{"formula": "LuAg2In", "sg": "Fm-3m", "xc": "r2SCAN", "volume [Å³/atom]": 20.2}
{"formula": "AcTe", "sg": "No. 225", "xc": "r2SCAN+rVV10", "volume [Å³/atom]": 37.1}